HSEsol gives a (110)-oriented Ir₄Mg surface (I4/m) (17.2 Å film) a N(E) within ~0.2 eV of EF of 0.477 states/eV per atom.

PBEsol+SOC gives VCoSrBaO₆ (F4̄3m) (remark: doubtful: the gap is so narrow that the bands may be crossed or inverted) a computed band gap of 0.09 eV.

PBEsol+DMFT gives PtCoIr₂ (R3m) a long-time d-shell moment in the paramagnet (maximum over sites) of 0.807 Bohr magnetons, a maximum equal-time d-shell moment of 1.632 Bohr magnetons and a quasiparticle mass enhancement factor m*/mb of 1.650.

LDA predicts that a (010)-oriented ZnZr₂Si surface (Amm2) (3.8 Å film) (remark: doubtful: it includes the strain energy of another functional's geometry) has a surface energy σ of 2.23 J/m2.

r²SCAN+rVV10 gives a (100)-oriented Zn₃CaGe₂ surface (C2/m) (14.4 Å film) a surface energy σ of 1.09 J/m2.

mBEEF gives a (001)-oriented MgB₂C₂ surface (Pnnm) (6.9 Å film) an EA of 3.64 eV.

optB88-vdW gives a neutral Ir vacancy in Zn₂Ir₂B (P4/mbm) (40-atom cell, from the pure elements) (remark: doubtful: it includes the strain energy of another functional's geometry) a defect formation energy of 1.10 eV.

PBEsol+DMFT gives a neutral Hf vacancy in HfFe4Pd (F-43m) (24-atom cell) a long-time d-shell moment in the paramagnet (maximum over sites) of 1.852 Bohr magnetons and a maximum equal-time d-shell moment of 2.396 Bohr magnetons.

GGA-PBEsol predicts that a Bi-on-Mg substitution in magnesium dioxide (Pa3̄) (1 in 16) has a total magnetization of the cell of 1 Bohr magnetons and a maximum atom-resolved spin moment of 0.432 Bohr magnetons.

In experiments on undoped PtS2 (P-3m1), the band gap is 0.95 eV. HSE06 predicts that Cd substituting for Pt in 1T-PtS2 (P-3m1) (1 in 9) has a computed largest spacing between adjacent energy levels near the Fermi level of 0.630 eV and a computed energy of the lowest unoccupied state relative to the highest occupied state of 0.000 eV.

r²SCAN predicts that Ti₄Pb₂O₉ClF (Cm) (remark: doubtful) has an electron effective mass of 2.09 m_0.

HSE06 predicts that MgCd3S3Se (P3m1) has an average volume per atom of 25.7 Å3/atom.

HSE06 gives a (0001)-oriented Al₄Rh₃ surface (R3̄m) (20.2 Å film) a N(E) within ~0.2 eV of EF of 0.380 states/eV per atom.

LDA predicts that a 2D sheet of PbAt₂ (R3̄m) (1 layer) has a hole effective mass (harmonic mean over directions) of 0.978 m_0.

r²SCAN+D3(BJ) predicts that a (100)-oriented GaAg₂SrS₄ surface (I4̄2m) (10.1 Å film) (remark: doubtful: it includes the strain energy of another functional's geometry) has a surface energy σ of 0.64 J/m2.

DD-RSH-CAM predicts that P substituting for O (site 6 of 6) in Ca2LaNbO6 (Pc) (1 in 24) has a computed largest spacing between adjacent energy levels near the Fermi level of 2.615 eV, a computed energy of the lowest unoccupied state relative to the highest occupied state of 2.615 eV, a total magnetization of the cell of 1 Bohr magnetons and a maximum atom-resolved spin moment of 0.468 Bohr magnetons.